Simulation summary

We ran PET-MAD-S 1.6 (machine-learned potential) on Sr4ZnCdO6 [C2/m] and found that its cell volume per atom is 15.5 Å^3/atom.

When Sc2NbSbO8 [Cmmm] is calculated with DFT-r2SCAN, the cell volume per atom is 11.9 Å^3/atom.

We ran DFT-PBEsol on AgZn<sub>2</sub>InSe<sub>4</sub> [Pm, monoclinic] and found that its theoretical density is 5.596 g/cm^3, its average nearest-neighbor distance is 2.465 angstrom, its a-axis lattice constant is 6.749 angstrom, its b lattice parameter is 4.085 angstrom, its c-axis lattice parameter is 7.204 angstrom and its angle between the a and c axes of the conventional cell is 90.01 °.

When LiBa<sub>2</sub>AgP<sub>2</sub> [P-6m2, hexagonal] is calculated with DFT-r2SCAN, the incompressibility is 49 GPa.